{"formula": "Pb5SnS4Se2", "sg": "C2/m", "case": "under uniaxial strain of +3% in the [010] direction, other dimensions fixed", "xc": "GGA-PBE", "calculated smallest direct gap [eV]": 0.353}
{"formula": "ZrSSe", "sg": "C2/m", "xc": "HSEsol", "calculated smallest direct gap [eV]": 1.113}